First-principles data

Within MACE-MPA-0 (machine-learned potential), Co2Pu (Fd-3m) (remark: without LO-TO splitting) is found to have a highest zone-center phonon frequency of 244 cm⁻¹.
Co2Pt3Ni2 (Cm) was studied in EAM (force field) (remark: without LO-TO splitting), where its highest zone-center phonon frequency equals 270 cm⁻¹.